## MgCd2S3 [Imm2]
r²SCAN results
electronic permittivity: 4.79
ionic permittivity: 3.17
refractive index: 2.19
birefringence: 0.010
reflectance below the gap: 0.139
electronic polarisability: 19.5 Å³ per formula unit

## ScTaS4 [C2/m]
HSE06 results
electronic permittivity: 8.99
refractive index: 3.00
birefringence: 1.068
reflectance below the gap: 0.250
electronic polarisability: 22.1 Å³ per formula unit

## BaZnAsO [P-3m1]
HSE06 results
electronic permittivity: 6.80
refractive index: 2.61
birefringence: 0.436
reflectance below the gap: 0.199
electronic polarisability: 13.7 Å³ per formula unit

## ZnIn2SeS3 [P1]
HSE06 results
electronic permittivity: 5.64
refractive index: 2.38
birefringence: 0.018
reflectance below the gap: 0.166
electronic polarisability: 24.8 Å³ per formula unit

## KVP$_2$S$_7$ [C2, No. 5]
r2SCAN and HSE06 results
electronic permittivity: 4.66
ionic permittivity: 6.93
refractive index: 2.16
birefringence: 0.451
reflectance below the gap: 0.135
electronic polarisability: 35.0 Å³ per formula unit

## Cs$_6$K$_3$AlSb$_4$ [P6$_3$/mmc, No. 194]
HSE06 results
electronic permittivity: 5.90
refractive index: 2.43
birefringence: 0.258
reflectance below the gap: 0.174
electronic polarisability: 88.1 Å³ per formula unit

## Lu$_3$NbO$_7$ [P$\bar{1}$, No. 2]
HSE06 results
electronic permittivity: 4.24
refractive index: 2.06
birefringence: 0.073
reflectance below the gap: 0.120
electronic polarisability: 17.3 Å³ per formula unit

## Ga$_4$SnO$_7$ [Pmn2$_1$, No. 31]
HSE06 results
electronic permittivity: 3.36
refractive index: 1.83
birefringence: 0.047
reflectance below the gap: 0.086
electronic polarisability: 18.4 Å³ per formula unit

## Na$_2$MgCl$_4$ [Pbam, No. 55]
HSE06 results
electronic permittivity: 2.55
refractive index: 1.60
birefringence: 0.017
reflectance below the gap: 0.053
electronic polarisability: 12.6 Å³ per formula unit
lab value: refractive index = 1.579 (at 589 nm, least principal value)

## double perovskite Ba$_2$SmSbO$_6$
r²SCAN results
remark: has imaginary modes
electronic permittivity: 3.99
refractive index: 2.00
birefringence: 0.000
reflectance below the gap: 0.111
electronic polarisability: 18.5 Å³ per formula unit
highest polar longitudinal frequency: 716 cm-1

## double perovskite Ba$_2$TmRuO$_6$
HSE06 results
electronic permittivity: 5.03
refractive index: 2.24
birefringence: 0.000
reflectance below the gap: 0.147
electronic polarisability: 19.5 Å³ per formula unit

## AlGeTe [R$\bar{3}$m, No. 166]
HSE06 results
electronic permittivity: 8.71
refractive index: 2.95
birefringence: 0.484
reflectance below the gap: 0.244
electronic polarisability: 14.5 Å³ per formula unit